Calculated properties

When galena (PbS) [Fm-3m] (+1.5% shear strain between [110] and [001]) is calculated with DFT (LDA), the lowest ω_opt(Γ) (< 0 if imaginary) is 72.81 cm-1.
When AuZn2AlTe4 [I-42m] is calculated with PET-OMat-S (machine-learned potential), the lowest ω_opt(Γ) (< 0 if imaginary) is 28.42 cm-1, the κl,avg (300 K) is 1.003 W/m·K, the κL perpendicular to c at 300 K is 1.080 W/m·K, the phonon thermal conductivity along the c-axis at 300 K is 0.847 W/m·K and the isotopically pure lattice thermal conductivity κ_pure at 300 K, averaged over x, y and z is 1.011 W/m·K.
We ran SevenNet-l3i5 (machine-learned potential) on cubic CsLiTeO4 [F-43m] and found that its lowest ω_opt(Γ) (< 0 if imaginary) is -99.58 cm-1.
We ran DFT-PBEsol on NbVW2 [F-43m] and found that its lowest ω_opt(Γ) (< 0 if imaginary) is 179.3 cm-1 and its electron mean free path at 300 K is 11.32 nm.
When tetragonal CdZnGe2Bi4 [I-4] (-4.5% (001) biaxial strain) is calculated with DFT-PBEsol, the lowest ω_opt(Γ) (< 0 if imaginary) is 12.96 cm-1.
We ran DFT (LDA) on trigonal Ge2P2Te5 [P-3m1] (using the Ge2As2Te5 cell parameters) and found that its lowest ω_opt(Γ) (< 0 if imaginary) is -89.22 cm-1.
We ran PET-MAD-S 1.6 (machine-learned potential) on monoclinic LiC2N2Br [C2/m] and found that its lowest ω_opt(Γ) (< 0 if imaginary) is -190.0 cm-1.
We ran DFT-PBEsol on monoclinic BiSbGeO5 [Cm] (uniaxial strain ε = +2.4% along [001]) and found that its lowest ω_opt(Γ) (< 0 if imaginary) is 37.15 cm-1, its mean high-frequency relative permittivity is 5.280 and its direction-averaged n(0) is 2.298.